DFT results

We ran ωB97X-D3(BJ) on gaseous P(NMe2) (name: (dimethylamido)phosphorus) and found that its P-N distance is 1.641 Å.